Computed values

shorted FeCAP made of (111)-oriented Pca21 Hf<sub>0.5</sub>Zr<sub>0.5</sub>O<sub>2</sub> and Ru(0001) electrodes, 6 cation planes thick, ordered alloy, hcp Ru strained to fit the film, abrupt single-domain model, polarization counted from cubic fluorite, with 1/2 O removed and 1/2 N added for each outermost cation at its top interface, polarized toward the top interface, at the interface that the polarization points toward by r2SCAN+rVV10 (remark: not checked against measurements) -> areal density of Zr(film)–Ru(electrode) contacts 19.9 per nm², minimum distance between Zr in the film and Ru in the electrode 2.67 Å, average contact length d<sub>avg</sub> from zirconium in the film to ruthenium in the electrode 3.32 Å, areal density of Hf(film)–Ru(electrode) contacts 17.7 per nm², minimum distance between Hf in the film and Ru in the electrode 2.79 Å, average contact length d<sub>avg</sub> from hafnium in the film to ruthenium in the electrode 3.23 Å